Compound & Case & Theory & Formation energy E$_f$ [eV] \\
\hline
AlN & neutral N-on-Al antisite (NAl) in a sheet, in the nitrogen-rich limit, using a cell of 32 atoms & PBE & 6.72 \\